a free-standing (100) film of 6 cation layers cut from monoclinic (P21/c) ZrO2, with 1 NH3 taken up on each face per 28 Å² cell | r²SCAN+rVV10 (remark: not checked against measurements) | mean cation Bader charge in cation layer 1 (counted from the surface, mean of both faces): 2.59 e | mean cation Bader charge in cation layer 2 (counted from the surface, mean of both faces): 2.66 e | mean cation Bader charge in cation layer 3 (counted from the surface, mean of both faces): 2.67 e
substrate-free film of 12 cation planes cut parallel to (110) from a halite-type ZnO crystal (Fm-3m), no adsorbates | r²SCAN+rVV10 (remark: not checked against measurements) | mean cation Bader charge in cation layer 1 (counted from the surface, mean of both faces): 1.23 e | mean cation Bader charge in cation layer 2 (counted from the surface, mean of both faces): 1.30 e | mean cation Bader charge in cation layer 3 (counted from the surface, mean of both faces): 1.32 e | mean cation Bader charge in cation layer 4 (counted from the surface, mean of both faces): 1.32 e | mean cation Bader charge in cation layer 5 (counted from the surface, mean of both faces): 1.32 e | mean cation Bader charge in cation layer 6 (counted from the surface, mean of both faces): 1.32 e
freestanding HfO₂ membrane with (010) faces and 6 cation layers, derived from the polar oIII polymorph (Pca2_1), P ∥ c, 1 × (O → NH) per face, 26 Å² cell | r²SCAN+rVV10 (remark: not checked against measurements) | mean cation Bader charge in cation layer 1 (counted from the surface, mean of both faces): 2.56 e | mean cation Bader charge in cation layer 2 (counted from the surface, mean of both faces): 2.65 e | mean cation Bader charge in cation layer 3 (counted from the surface, mean of both faces): 2.66 e
a free-standing (-111) film of 5 cation layers cut from monoclinic (P21/c) Hf0.5Zr0.5O2, Hf and Zr in alternate planes, in-plane lattice relaxed, with areas as cut, bare | r²SCAN+rVV10 (remark: not checked against measurements) | mean cation Bader charge in cation layer 1 (counted from the surface, mean of both faces): 2.63 e | mean cation Bader charge in cation layer 2 (counted from the surface, mean of both faces): 2.66 e | mean cation Bader charge in cation layer 3 (counted from the surface, mean of both faces): 2.66 e
unsupported (101) slab of rutile TiO₂ (space group P42/mnm) containing 6 cation layers, 2×1 in-plane cell, uptake of 2 NH₃ per face per 50 Å² | r²SCAN+rVV10 (remark: not checked against measurements) | mean cation Bader charge in cation layer 1 (counted from the surface, mean of both faces): 2.29 e | mean cation Bader charge in cation layer 2 (counted from the surface, mean of both faces): 2.35 e | mean cation Bader charge in cation layer 3 (counted from the surface, mean of both faces): 2.36 e
free-standing α-Al₂O₃ in the corundum structure (R-3c, (11-20) slab, thickness = 4 cation layers), indexing cell: 4.8 × 4.8 × 13.0 Å, adsorbates: none | r²SCAN+rVV10 (remark: not checked against measurements) | mean cation Bader charge in cation layer 1 (counted from the surface, mean of both faces): 2.50 e | mean cation Bader charge in cation layer 2 (counted from the surface, mean of both faces): 2.52 e
free-standing (001) nanosheet of β-Ga₂O₃ (C2/m) containing 6 layers of cations, Miller indices referred to a 12.2 × 3.0 × 5.8 Å cell, under +2% biaxial strain, clean surfaces | r²SCAN+rVV10 (remark: not checked against measurements) | mean cation Bader charge in cation layer 1 (counted from the surface, mean of both faces): 1.90 e | mean cation Bader charge in cation layer 2 (counted from the surface, mean of both faces): 1.94 e | mean cation Bader charge in cation layer 3 (counted from the surface, mean of both faces): 1.95 e
unsupported (100) slab of rutile SnO₂ (space group P42/mnm) containing 6 cation layers, 2×1 in-plane cell, uptake of 2 HCl per face per 30 Å² | r²SCAN+rVV10 (remark: not checked against measurements) | mean cation Bader charge in cation layer 1 (counted from the surface, mean of both faces): 2.54 e | mean cation Bader charge in cation layer 2 (counted from the surface, mean of both faces): 2.60 e | mean cation Bader charge in cation layer 3 (counted from the surface, mean of both faces): 2.60 e